First-principles data

At the rev-vdW-DF2 level, adsorbed Ta(NH₂)I₄ on ε-TaN(101̄1) (N termination) (remark: some starts fell apart, so it may be short-lived) shows a shortest bond from adsorbate Ta to surface N of 2.03 Å, a shortest bond from adsorbate Ta to surface Ta of 2.80 Å, a shortest bond from adsorbate I to surface Ta of 2.81 Å, a shortest bond from adsorbate N to surface Ta of 2.31 Å, a longest Ta-I bond length within the adsorbate of 3.24 Å and a Ta-N bond length within the adsorbate of 2.23 Å.